DFT (PBEsol) predicts that La2PbO5 [Pbam] has a modulus of rigidity (Hill average) of 60.65 GPa, a Young's modulus (Voigt–Reuss–Hill average) of 159.6 GPa, a highest phonon frequency at q = 0 for the cell used in the calculation of 529.8 cm⁻¹, a Poisson's ratio (Voigt–Reuss–Hill average) of 0.316, a vL (polycrystal) of 5.167 km/s and a transverse wave speed cT in a polycrystalline solid of 2.682 km/s.

PET-OMat-S (machine-learned potential) gives HfZrCN [P3m1] a modulus of rigidity (Hill average) of 138.5 GPa, a Young's modulus (Voigt–Reuss–Hill average) of 345.9 GPa, an elastic stiffness constant C11 of 430.9 GPa, an elastic stiffness constant C12 of 134.5 GPa, an elastic stiffness constant C13 of 120.3 GPa and an elastic stiffness constant C33 of 450.6 GPa.

PET-OMat-S (machine-learned potential) gives CaCu4Zn2 [I4/mmm] a modulus of rigidity (Hill average) of 30.07 GPa, a Young's modulus (Voigt–Reuss–Hill average) of 80.66 GPa, an elastic stiffness constant C11 of 125.1 GPa, an elastic stiffness constant C12 of 78.86 GPa, an elastic stiffness constant C13 of 48.57 GPa and an elastic stiffness constant C33 of 159.0 GPa.

PET-MAD-S 1.6 (machine-learned potential) gives Al3BAs4 [Cm] a modulus of rigidity (Hill average) of 52.33 GPa, a Young's modulus (Voigt–Reuss–Hill average) of 128.5 GPa, a Poisson's ratio (Voigt–Reuss–Hill average) of 0.228, a Vickers hardness HV from an empirical formula of 7.902 GPa, a vL (polycrystal) of 6.111 km/s and a transverse wave speed cT in a polycrystalline solid of 3.629 km/s.